Calculated properties

HfSiO4 [I41/amd], vanadium (V, which isn't a vacancy) on Hf's site, charge -2, spin 3/2, about C2v symmetry, nucleus: O with 1 Si at 1.60 Å, 1 V at 2.12 Å and 1 Hf at 2.16 Å, 2.12 Å from the atom with the most spin, mean of 2 alike | PBEsol on HSE06 geometries | isotropic ¹⁷O HFCC 5.04 MHz | anisotropic ¹⁷O hyperfine coupling constant b (A∥ = a + 2b) 0.08 MHz | Voronoi spin population of the atom 0.034 electrons
the reactant complex of the gas-phase protolysis MoO(CH3O)2Cl2 + CH3OH → MoO(CH3O)3Cl + HCl, singlet | ωB97X-D3(BJ) | Mo-Cl internuclear distance for the bond broken in going from reactants to products 2.35 Å | Mayer bond order of the reaction's scissile Mo–Cl bond 0.90 | H-O internuclear distance for the bond broken in going from reactants to products 0.97 Å | Mayer bond order of the reaction's scissile H–O bond 0.95 | Mo-O bond distance (bond that forms during the reaction) 2.50 Å | Mayer bond order of the Mo–O bond formed in the reaction 0.15
BAs [F-43m], Fe_B substitutional defect at a 30° Shockley partial with B core, Burgers vector 1/6⟨112⟩, line along ⟨110⟩, glide plane (111), core structure: glide set, with its core atoms paired along the line, one defect per 13.5 Å of line | r²SCAN (remark: this method missed its lab check in Si; an electronic state is unsure) | binding energy to the dislocation in charge state +1 (positive = attractive) 1.17 eV | binding energy to the dislocation in charge state 0 (positive = attractive) 1.35 eV | binding energy to the dislocation in charge state -1 (positive = attractive) 0.95 eV
O diffusion along the Σ7 (321)[-111] symmetric tilt grain boundary in fcc Au | r²SCAN (remark: this method missed its lab check) | energy difference between substitutional O and the most stable state of O there 0.14 eV | interstitial O energy relative to the most stable O site there 0.00 eV
4H-SiC [P63mc], As on Si's site next to C on Si's site, 4H polytype, charge +1, on the Si site with 4 C at 1.88 to 1.89 Å, atom: C with 4 C at 1.67 to 1.68 Å, part of the defect | r²SCAN | ground-state q_Bader(C) 0.10 e
wurtzite GaN [P63mc], interstitial As, charge +3, no free-carrier scattering, 1e20 defects/cm³, averaged over directions | PBEsol (partly with r²SCAN force constants) + T-matrix and Boltzmann transport (remark: the same calculation in r2SCAN missed its lab check on dopants that give free carriers; the defect's scattering is probably a little low; rough, as an atom is too loosely held to be harmonic) | relative reduction in κ_ph (300 K) 69 % | extra thermal resistivity at T = 300 K 9.8 m K/kW
3-atom rhenium nucleus on the surface of monolayer MoS2, lowest-energy structure found, unreacted with the surface | rev-vdW-DF2 (remark: the same calculation in r2SCAN+rVV10 missed its lab check; rests on an intact structure that is metastable against reacting with the surface) | energy per atom above the bulk-metal reference 3.89 eV | E_b/n relative to isolated gas-phase atoms (positive = bound) 4.19 eV
association complex formed by Ta(CH3)2Br3 and Al(CH3)3 in the gas phase before they exchange ligands to yield Ta(CH3)3Br2 and Al(CH3)2Br, total electron spin 0 | ωB97X-D3(BJ) | Ta-Br internuclear distance for the bond broken in going from reactants to products 2.53 Å | Mayer bond order of the reaction's scissile Ta–Br bond 0.91 | Al-C internuclear distance for the bond broken in going from reactants to products 1.97 Å | Mayer bond order of the reaction's scissile Al–C bond 1.04 | Ta-C bond distance (bond that forms during the reaction) 4.35 Å | Mayer bond order of the Ta–C bond formed in the reaction 0.00
tetragonal rutile SnO2, N-on-O substitution (N_O), spin magnetic moments of 2 and 1 μB in charge states +3 and +2, respectively | DD-r²SCAN (remark: it has rearranged away from the named sites; one charge is never the lowest (negative U)) | mass-weighted atomic displacement between the relaxed +3 and +2 charge states 3.44 amu^½ Å | largest shift in atomic position between the relaxed +3 and +2 charge states 0.31 Å
NiAl bicrystal (CsCl structure type) with Ni atoms replaced by Ti at its Σ9 (221)[1-10] symmetric tilt boundary, 1.35 solute atoms/nm² | PBEsol + Landauer transport (remark: the same calculation in r2SCAN missed its lab check on pure metals' clean boundaries; a lower structure may exist; may not be converged) | change in specific resistance relative to the clean grain boundary 0.030 fΩ m² | RA product 1.09 fΩ m² | average probability of electron reflection 53.7 % | area-normalised Landauer conductance, G/A 0.4926 ×10¹⁵ S/m²
aqueous cleavage of the Si-O bond of Si(CH3)2-O in the ring Si(CH3)2O(SiH2O) (a cluster model of a low-k organosilicate) by water (helped by H3PO4), plus 3 explicit H2O, etchant conc. 1 M, proceeding associatively | ωB97M-V/C-PCM//B3LYP-D4 (remark: this method missed its lab check; in ωB97M-V/SMD it lies below a neighboring minimum, so is no barrier from that side) | Gibbs free energy of the first transition state (Si-O bond formation) relative to the separated reactants at 25 °C 39.3 kJ mol⁻¹
hydroxylated monoclinic-phase HfO2(-111) at 2.3 terminal plus 2.3 bridging OH per nm², reaction OH* + EtOH → OEt* + H2O (surface group's replacement), A_cell = 1.31 nm² | r²SCAN+rVV10 (remark: the saddle covers only part of the step; so low a frequency is only rough) | saddle-point imaginary-mode frequency (lower bound) 49 cm^-1
GeTe [R3m], polar rhombohedral structure, in biaxial tension in (11-20), equal strains in the plane, free along its normal | r²SCAN (remark: not checked against measurements; in r2SCAN an instability sets in before the peak) | first-peak true stress of the perfect crystal in biaxial tension 3.60 GPa | biaxial engineering strain ε_peak corresponding to the peak stress 12 % | theoretical strength as a fraction of the biaxial elastic modulus 0.051
Mo(acac)3 adsorbed on Mo(110) precovered with 3.4 C2H5 per nm², 1.75 nm² cell, acac: acetylacetonate | optB88-vdW//rev-vdW-DF2 (remark: the same calculation in rev-vdW-DF2 missed its lab check on clean surfaces) | adsorption energy, with more negative values meaning stronger binding -3.94 eV | coverage-induced change in adsorption energy from the clean surface (positive if weaker) 2.56 eV
Ir [Fm-3m], yttrium replacing iridium at the pure edge (1/2)⟨110⟩ dislocation, 1/2⟨110⟩(111) slip system, dislocation line along ⟨112⟩, one defect every 9.4 Å along the dislocation | GGA-PBEsol | Y nearest-neighbour distance at the dislocation core 2.89 Å | net charge of Y at the dislocation core from Löwdin population analysis -0.12 e | lowest-energy site to core center distance 3.0 Å | excess Voronoi volume of the lowest-energy site, evaluated in the undecorated dislocation core 5.1 %
zinc-blende GaAs [F-43m], Os on Ga's site, net spin 0 μB at charge +1 and 1 μB at charge 0 | HISS (remark: this method missed its lab check) | (+1/0) defect level above the top of the valence band 0.82 eV | (+1/0) defect level below the bottom of the conduction band 0.90 eV
amorphous Ga-Zn oxide (Ga:Zn = 5:1), O atom (neighbours Ga at 1.94 Å (which has 4 O), Ga at 1.97 Å (5 O), Ga at 2.07 Å (5 O); 2.23 Å from the defect) at an O vacancy holding one H (charge +1; as H on metal; the missing O was bonded to 3 Ga; nearest metals Ga at 1.8 Å, Ga at 1.8 Å, Ga at 2.0 Å, Zn at 2.9 Å and Ga at 3.0 Å) | HSE06 on r²SCAN geometries (remark: such values missed their lab check; a learned potential made the glass) | ¹⁷O QCC (C_Q) 6.96 MHz | electric field gradient asymmetry parameter 0.22
bare La2O3(0001) in its hexagonal polymorph, ordered monolayer of the phosphonic acid C12H27O3P (R-PO(OH)2 → RPO3H* + H*, R = dodecyl, H* on a surface anion), 3.74 molecules/nm², 2 per cell | rev-vdW-DF2 (remark: not checked against measurements; protons moved, so the layer isn't quite the equation's product; includes a rearrangement of the surface) | reaction energy per molecule relative to the uncoated surface and gas-phase molecules (negative = favorable) -4.39 eV | grafting energy per unit area from the vapour onto the ungrafted surface (negative = favourable) -16.4 eV/nm²
a-InGaZnO (In:Ga:Zn = 1:2:1), O atom (bonded to 1 Ga and 2 Zn; 2.97 Å from the defect) at an O vacancy (charge 0; the missing O was bonded to 2 Ga and 2 Zn; nearest metals Ga at 1.3 Å, Zn at 1.8 Å, Zn at 2.0 Å, Ga at 2.4 Å and Ga at 3.2 Å) | HSE06 on r²SCAN geometries (remark: such values missed their lab check; a learned potential made the glass; includes a lasting rearrangement of the glass) | ¹⁷O QCC (C_Q) 4.81 MHz
amorphous indium gallium oxide with an atomic In:Ga ratio of 1:2, Ga atom (bonded to 5 O; 2.64 Å from the defect) at interstitial H (charge +1; as a hydroxyl; nearest metals Ga at 2.6 Å, Ga at 2.6 Å, Ga at 2.7 Å, Ga at 3.1 Å and In at 3.3 Å) | r²SCAN (remark: such values missed their lab check; a learned potential made the glass; includes a lasting rearrangement of the glass) | ⁷¹Ga quadrupole coupling constant (C_Q) -13.0 MHz | electric field gradient asymmetry parameter 0.48
Ge(110), with one H on each top Ge atom, etch step (*Ge)(*GeH)2GeF + F2(g) → (*Ge)(*GeH)GeF2 + *GeHF (F2 breaking the Ge-Ge chain bond), 1.36 nm² cell | r²SCAN+rVV10 (remark: its k-points omit Γ, so the gap may be too wide; the molecule's second half may instead land elsewhere or escape) | calculated post-reaction thin-slab bandgap (products adsorbed, surface states included) 2.05 eV
gaseous AlBr3(CO), name: tribromo(carbonyl)aluminium | binary-encounter-Bethe (BEB) theory on G0W0 levels//ωB97X-D3(BJ) (remark: this method missed its lab check) | maximum total electron-impact ionization cross section 18.0 Å²
cleavage of the Al–P bond by HCl in water for the Al(OH)2(H2O)-PH2 cluster model of AlP, microsolvated by 3 additional H2O, c(preassociated etchant) = 1 mol/L, entering ligand first adds to the metal center | ωB97M-V/C-PCM//B3LYP-D4 (remark: this method missed its lab check; in ωB97M-V/SMD it lies below a neighboring minimum, so is no barrier from that side; includes the metal's uptake of water; the metal may hold too few waters) | ΔG‡ for Al-P bond cleavage via TS3 measured from the separated reactants at 25 °C -87.5 kJ mol⁻¹
a-InGaZnO (In:Ga:Zn = 5:1:6), Zn atom (bonded to 3 O and 1 H; to 4 O without the defect; 1.72 Å from the defect) at an O vacancy with one H 3.2 Å away (charge -1; as H on metal; the missing O was bonded to 1 In, 1 Ga and 1 Zn; the metals nearest to the vacant site are In at 1.7 Å, In at 2.0 Å, In at 2.3 Å, Zn at 2.3 Å and Zn at 3.7 Å) | LAK on r²SCAN geometries (remark: such values missed their lab check; a learned potential made the glass; the structure isn't a minimum in HSE06; metals trap two of the electrons, and in HSE06 such forms are almost never as stable as charge +1) | ⁶⁷Zn quadrupole coupling constant (C_Q) 33.8 MHz